Simulation summary

compound, space group, theory, result
LuVGe, I4/mmm, r2SCAN meta-GGA, density 9.03 g/cm³; cohesive energy 4.89 eV/atom; states at Fermi level 0.707 per eV per atom
Re2NiIr3, P-62m, r2SCAN meta-GGA, formation energy -0.14 eV/atom